Calculated properties

r2SCAN+D3(BJ)-ATM+SOC run on PdInAgCu (P4mm) finished: formation energy = -0.08 eV/atom
hybrid DFT (HSE06) run on Sr2RuRhGe2 (P-4m2) (remark: doubtful: it includes the strain energy of another functional's geometry) finished: formation energy = -0.69 eV/atom
DFT (LDA) run on Ca4MgTe2S3 (Imm2) finished: formation energy = -1.85 eV/atom
r2SCAN+rVV10 run on CdZn4S4Te (R3m) finished: formation energy = -0.83 eV/atom